First-principles data

Task: estimate the rev-vdW-DF2 result for SiH2I2 adsorbed on Si-terminated CoSi2(111) precovered with 3.4 acac per nm² (1.49 nm² cell, acac: acetylacetonate) (remark: the surface itself rearranges; the layer rearranges into a lower form than its reference; the layer has a lower arrangement that the search missed).
Answer: I-Si bond length within the adsorbate 2.47 Å and Si-H bond length within the adsorbate 1.49 Å